We ran SevenNet-l3i5 (machine-learned potential) on AlCo$_2$SbTa$_2$ [I$\bar{4}$2d, #122] and found that its elastic constant C$_{44}$ is 36.64 GPa, its Voigt-Reuss-Hill Poisson ratio ν$_{VRH}$ is 0.362, its longitudinal wave speed c$_L$ in a polycrystal is 4.567 km/s, its polycrystalline transverse sound velocity is 2.126 km/s and its Debye temperature (elastic) is 277.0 K.
When a Zn atom occupying an In lattice site in InLiO$_7$P$_2$ [P2$_1$, #4] (1/4 substitution) is calculated with r2SCAN, the cell length a is 4.876 Å, the cell parameter along the b axis is 8.404 Å, the c-axis length is 7.105 Å, the average distance from the impurity site to the 6 nearest atoms is 2.071 Å and the per-atom volume change ΔV/V$_0$ is -1.405 %.
We ran r2SCAN on a neutral Al vacancy (12-fold site) in RhCu2Al4 [Cmmm] (42-atom cell) and found that its density of electronic states g(E) within roughly 0.4 eV on either side of the Fermi level is 0.248 states/eV per atom.
When Ag$_4$AuIn [C2/m, #12] is calculated with r2SCAN, the cell length a is 9.201 Å, the cell parameter along the b axis is 4.258 Å, the c-axis length is 5.789 Å, the calculated density is 11.43 g/cm³, the average nearest-neighbor distance is 2.876 Å and the β (conventional cell) is 107.8 deg.
When a Zn atom occupying a Cd lattice site in AgAlCd$_2$O$_4$ [I$\bar{4}$2m, #121] (1/8 substitution) is calculated with r2SCAN+D3(BJ)+SOC, the energy of substitution is -0.83 eV.
When the (11$\bar{2}$0) BiInNi$_3$ surface [P$\bar{6}$m2, #187] (6.4 Å thin film) is calculated with PBEsol, the work function is 4.45 eV.
When a Br atom occupying a Se lattice site in Ag$_3$RbSe$_2$ [P$\bar{3}$m1, #164] (1/12 substitution) is calculated with LDA (remark: doubtful: it includes the strain energy of another functional's geometry), the energy of substitution is 0.54 eV.
When a neutral P vacancy (site 1 of 2) in Cd2P2O7 [P-1] (44-atom cell) is calculated with HSE06, the calculated maximum gap around the Fermi energy is 3.064 eV, the calculated occupied-unoccupied gap is 3.064 eV, the cell spin magnetic moment is 1 Bohr magnetons and the largest local spin magnetic moment μ$_{spin}$ is 0.341 Bohr magnetons.
We ran PBEsol on Al$_2$Fe$_9$Ga [Immm, #71] and found that its density of electronic states g(E) within roughly 0.4 eV on either side of the Fermi level is 1.023 states/eV per atom, its spin polarisation of the electronic states near the Fermi level is -20.72 %, its G$_{VRH}$ is 82.90 GPa, its aggregate Young's modulus Y (VRH) is 217.7 GPa, its maximum phonon frequency at Γ (simulation cell) is 379.0 cm^-1 and its largest local spin magnetic moment μ$_{spin}$ is 2.375 Bohr magnetons.
We ran PBEsol on AgK$_2$Rb$_3$Sb$_2$ [R$\bar{3}$m, #166] (remark: doubtful) and found that its ε$_s$ is 13.8.
We ran r2SCAN+rVV10 on the (001) ScSe$_2$ surface [C2/m, #12] (5.2 Å thin film) and found that its surface energy per unit area is 0.36 J/m2.
We ran r2SCAN on the (10-10) surface of Mn3Rh2Pt [P-3m1] (7.4 Å film) and found that its work function is 4.28 eV.
When the (11$\bar{2}$0) Ga$_2$MgPt$_2$Zn$_2$ surface [R$\bar{3}$m, #166] (10.8 Å thin film) is calculated with HSE06, the work function is 4.54 eV.
We ran HSE06 on a neutral Si-site vacancy in Ge$_2$SiTi$_6$ [P31m, #157] (54-atom cell, μ$_i$ = μ$_i$(pure element)) (remark: doubtful: it includes the strain energy of another functional's geometry) and found that its E$_f$ is 3.29 eV.
We ran PBEsol on a neutral B interstitial in ZrCoCu2 [I4/mmm] (36-atom cell) and found that its density of electronic states g(E) within roughly 0.4 eV on either side of the Fermi level is 0.435 states/eV per atom.
When Ga substituting for Zn in Ba4Mg3Zn [P4/mmm] (1 in 4) is calculated with HISS, the density of electronic states g(E) within roughly 0.4 eV on either side of the Fermi level is 0.777 states/eV per atom.
We ran r2SCAN on the (111) AuCu3-type In$_3$Yb surface (13.2 Å thin film) (remark: doubtful) and found that its z$_{max}$ − z$_{min}$ of the slab's atomic positions is 10.90 Å.
When CaPbGeO4 [Fdd2] is calculated with r2SCAN, the atomic volume is 14.9 Å³/atom.
When a Pb atom occupying a Cu lattice site in CdCu$_2$GeS$_3$Te [Cm, #8] (1/8 substitution) is calculated with r2SCAN+rVV10 (remark: doubtful: it includes the strain energy of another functional's geometry), the energy of substitution is 1.25 eV.
When a Cu atom occupying an Ag lattice site in AgLaMo$_2$O$_8$ [I$\bar{4}$, #82] (1/4 substitution) is calculated with r2SCAN, the energy of substitution is 0.58 eV.
We ran SevenNet-l3i5+D3(BJ) (machine-learned potential) on a Na atom occupying a Se lattice site in beta-GaSe (1/16 substitution) and found that its energy of substitution is 0.92 eV.
We ran HSEsol on a 2D sheet of MnTe$_2$ [P$\bar{3}$m1, #164] (2-layer slab) and found that its calculated band gap is 0.00 eV.
We ran r2SCAN+D3(BJ) on At$_2$Br [C2, #5] and found that its cell length a is 7.568 Å, its cell parameter along the b axis is 4.799 Å, its c-axis length is 14.23 Å, its calculated density is 6.456 g/cm³, its average nearest-neighbor distance is 2.858 Å and its β (conventional cell) is 95.73 deg.
We ran HSE06 on a Ge atom occupying a Si lattice site in Heusler Co$_2$FeSi (1/8 substitution) and found that its density of electronic states g(E) within roughly 0.4 eV on either side of the Fermi level is 0.113 states/eV per atom, its spin polarisation of the electronic states near the Fermi level is 99.81 %, its cell spin magnetic moment is 48 Bohr magnetons and its largest local spin magnetic moment μ$_{spin}$ is 3.314 Bohr magnetons.